First-principles data

r²SCAN+rVV10 gives the surface obtained from bare monoclinic HfO₂(1̄11) by removing 10.7 O per nm² and filling the vacated sites with S (1.31 nm² surface cell) (remark: a rebuilt layer, which a real surface needn't reach) a Q_Bader (mean, before modification) of surface Hf that ends up bonded to 3 added S of 2.69 e, an average Bader charge on surface Hf atoms with 3 added S, after surface modification of 2.50 e, a ⟨d(Hf–O)⟩ of the intact back bonds before modification for surface Hf bonded to 3 of the added S atoms of 2.174 Å and a ⟨d(Hf–O)⟩ of the intact back bonds after modification for surface Hf bonded to 3 of the added S atoms of 2.108 Å.
r²SCAN gives tetragonal LaIr₂B₂C [I4/mmm] a length of lattice vector a of 3.876 Å and a c of 10.483 Å.
HSE06 on r²SCAN geometries predicts that an H atom (neighbours Ga at 1.67 Å (which has 3 O), Zn at 1.77 Å (3 O); nearest O at 2.67 and 2.74 Å) at an O vacancy holding two H (charge +2; as one H on metal and a hydroxyl; the missing O was bonded to 2 In, 1 Ga and 1 Zn; nearest metals Ga at 1.7 Å, Zn at 2.0 Å, In at 2.6 Å, In at 2.9 Å and Ga at 3.1 Å) in low-density amorphous InGaZnO₄ (5.53 g/cm³) (remark: such values missed their lab check, which had only other elements; a learned potential made the glass) has a nuclear quadrupole coupling constant C_Q of ²H of 0.077 MHz and a ηQ of 0.08.
r²SCAN gives the non-dissociated 60° dislocation in cubic AlSb [F4̄3m] (Burgers vector 1/2⟨110⟩, line along ⟨110⟩, glide plane (111), core structure: glide set, with a 5/7 ring and a single period, dipole array with cores 21 Å apart) (remark: not checked against measurements) a smallest bond angle in the aluminum-core dislocation structure of 91 degrees, a maximum bond angle at the Al core of 141 degrees, a (ΔV/V_bulk)_min of the atomic Voronoi cells at the Al core of -6.7 % and a max. ΔV/V_bulk of the atomic Voronoi cells at the Al core of 13.6 %.
r²SCAN+rVV10 predicts that the etch step *In + *PH2 + HF(g) → *In-F + PH3(g) (HF turning PH2 into PH3; once the site has reacted with 1 HF) on InP(100)-(2×2), ending in P dimers with one H each (1.39 nm² surface cell) (remark: not checked against measurements; a better way to the gas may need less; the product is barely a minimum) has an energy to desorb the gaseous product of 2.00 eV.
r²SCAN+rVV10 predicts that the TiN/o-Hf₀.₅Zr₀.₅O₂/TiN stack in short circuit ((001)-oriented Pca2_1 film, Ti-terminated (111) electrodes) (8 cation planes thick, ordered alloy, rock-salt TiN strained to fit the film, abrupt single-domain model, polarization counted from cubic fluorite, with 1/2 F added for each outermost cation at its top interface, polarized away from the top interface, at the interface that the polarization points away from) (remark: not checked against measurements) has an area-normalised count of contacts from film hafnium to electrode titanium of 11.4 per nm², a minimum distance between Hf in the film and Ti in the electrode of 3.07 Å, an average contact length d_avg from hafnium in the film to titanium in the electrode of 3.42 Å, an area-normalised count of contacts from film zirconium to electrode titanium of 10.1 per nm², a minimum distance between Zr in the film and Ti in the electrode of 3.10 Å and an average contact length d_avg from zirconium in the film to titanium in the electrode of 3.38 Å.
LDA gives Al/F co-substituted rutile TiO₂ (1 Ti-site Al and 1 O-site F per 8 f.u.) (coherent (101) epitaxy on IrO₂, most stable of the configurations tested, P1, ideal rutile setting, single-domain state at 0 K, strain held fixed) (remark: the same calculation in r2SCAN+rVV10 missed its lab check; for one orientation of the dopants; undoped rutile TiO2 comes out much too soft) a smallest eigenvalue of the static dielectric tensor of 65.6, a second-largest eigenvalue of the total (electronic + ionic) dielectric tensor of 97.0 and a largest eigenvalue of the static dielectric tensor of 116.
ωB97M-V//ωB97X-D3(BJ) gives the gas-phase dissociation CrOF4⁺ (rearranged) → CrF4⁺ + O (remark: not checked against measurements; the double hybrid and the other functionals disagree; spin-contaminated) a ΔE_diss(0 K) of 1.01 eV.